Formula	Symmetry	Method	Result
WMnIr₂	P4/mmm, tetragonal	r²SCAN with spin–orbit coupling	orbital moments (spins along c, W) -0.033 μB; orbital moments (spins along c, Ir) 0.045 μB; orbital moments (spins along [110], W) -0.032 μB; orbital moments (spins along [110], Ir) 0.054 μB
Fe₃CoB₄	Pm, monoclinic	r²SCAN with spin–orbit coupling	orbital moments (spins along [1 0 −0.03], Co) 0.002 μB
MoCoPt₆	C2/m, monoclinic	r²SCAN with spin–orbit coupling	orbital moments (spins along [−0.77 0 1], Mo) -0.018 μB; orbital moments (spins along [−0.77 0 1], Co) 0.070 μB; orbital moments (spins along b, Mo) -0.016 μB; orbital moments (spins along b, Co) 0.049 μB
MnFeRuAs	F4̄3m, cubic	r²SCAN with spin–orbit coupling	orbital moments (spins along [1 −1 1], Mn) 0.023 μB; orbital moments (spins along [1 −1 1], Fe) 0.022 μB; orbital moments (spins along [1 −1 1], As) -0.002 μB; orbital moments (spins along [110], Mn) 0.023 μB; orbital moments (spins along [110], Fe) 0.029 μB; orbital moments (spins along [110], As) 0.001 μB